At the dielectric-dependent r2SCAN hybrid on r2SCAN geometries level, In replacing Si at the C-core Frank partial of vacancy type in SiC (space group P63mc) (polytype 4H, Burgers vector b = 1/4[0001], line sense ⟨11-20⟩, fault lying in (0001), best core structure located, defects 12.3 Å apart along the core) (remark: the same calculation in r2SCAN missed its lab check in Si) shows an Eb to the dislocation (q = -1, Eb > 0 attractive) of 1.80 eV.

At the dielectric-dependent r2SCAN hybrid on r2SCAN geometries level, C replacing As at the Ga-core Frank partial of vacancy type in GaAs (space group F-43m) ((111) stacking fault bounded by a 1/3⟨111⟩ partial running along ⟨110⟩, minimum-energy core found, linear defect density 1 per 16.0 Å) (remark: the same calculation in r2SCAN missed its lab check in Si; includes the potential of a charged line, which depends on the cell) shows an Eb to the dislocation (q = -1, Eb > 0 attractive) of 0.40 eV.